Calculated properties

We ran HSE03 on TiGeO4 (space group Cmmm) and found that its calculated band gap E_g is 2.65 eV. We ran DFT-LDA on RbLiTa2O6 (space group Fm-3m) (at 10 GPa) and found that its calculated band gap E_g is 2.21 eV.